Simulation summary

Task: estimate the PET-OMat-S (machine-learned potential) result for Mg3O4Zn in Pm-3m.
Answer: frequency of the lowest Γ-point optical mode (negative values denote imaginary frequencies) 179.0 cm-1

Q: What does MACE-MPA-0 (machine-learned potential) give for AlCo2LiO4 in C2/m?
A: The frequency of the lowest Γ-point optical mode (negative values denote imaginary frequencies) is 135.8 cm-1.

Q: What does PET-OMat-S (machine-learned potential) give for Al5Cu4Ir3 in Cmm2?
A: The frequency of the lowest Γ-point optical mode (negative values denote imaginary frequencies) is -72.03 cm-1.

Task: estimate the PBE+D3(BJ) result for Cl4Zr in P2/c (-1.2% strain applied along the [100] axis).
Answer: frequency of the lowest Γ-point optical mode (negative values denote imaginary frequencies) 45.30 cm-1, average electronic part of the relative permittivity 3.392 and mean long-wavelength refractive index 1.842

Q: What does PET-OMat-S (machine-learned potential) give for Ag3NbS2Te2 in Cmm2?
A: The frequency of the lowest Γ-point optical mode (negative values denote imaginary frequencies) is 22.54 cm-1.

Q: What does MACE-MPA-0 (machine-learned potential) give for CaAl2HfO6 in Imm2?
A: The frequency of the lowest Γ-point optical mode (negative values denote imaginary frequencies) is -154.4 cm-1.

Task: estimate the PBEsol+D3 result for HgS in P63mc.
Answer: frequency of the lowest Γ-point optical mode (negative values denote imaginary frequencies) 12.81 cm-1

Q: What does r2SCAN give for MnO8Zn6 in Fm-3m?
A: The frequency of the lowest Γ-point optical mode (negative values denote imaginary frequencies) is 78.10 cm-1.

Q: What does SevenNet-l3i5 (machine-learned potential) give for Cd2MgS4Zn in P3m1?
A: The frequency of the lowest Γ-point optical mode (negative values denote imaginary frequencies) is 35.51 cm-1.

Task: estimate the PBE result for a two-dimensional (2D) nanosheet of GeSe (uniaxial strain of +0.75% parallel to the shortest primitive vector).
Answer: frequency of the lowest Γ-point optical mode (negative values denote imaginary frequencies) 72.65 cm-1

Q: What does LDA give for CuSe in P4/nmm (+2.4% biaxial strain in the (001) plane, other dimensions held)?
A: The frequency of the lowest Γ-point optical mode (negative values denote imaginary frequencies) is 93.54 cm-1.

Q: What does PBE give for a two-dimensional (2D) nanosheet of STaTe?
A: The frequency of the lowest Γ-point optical mode (negative values denote imaginary frequencies) is 113.5 cm-1.

Task: estimate the SevenNet-l3i5 (machine-learned potential) result for Cu6AuSn in P4/mmm.
Answer: frequency of the lowest Γ-point optical mode (negative values denote imaginary frequencies) 75.21 cm-1

Task: estimate the PET-MAD-S 1.6 (machine-learned potential) result for Cl2F2K2Zn in I4/mmm.
Answer: frequency of the lowest Γ-point optical mode (negative values denote imaginary frequencies) -54.97 cm-1

Task: estimate the PET-OMat-S (machine-learned potential) result for Cd6S4SeTe in P3m1.
Answer: frequency of the lowest Γ-point optical mode (negative values denote imaginary frequencies) 21.53 cm-1

Task: estimate the MACE-MPA-0 (machine-learned potential) result for GeSi in P3m1 (+3% biaxial (0001) strain at constant perpendicular cell length).
Answer: frequency of the lowest Γ-point optical mode (negative values denote imaginary frequencies) 63.05 cm-1